Crystal, Space group, System, Method, Computed energy band gap [eV]
NbCoP, No. 189, "(10-10)-oriented surface, t_film = 20.8 Å", HSE06 hybrid DFT, 0.00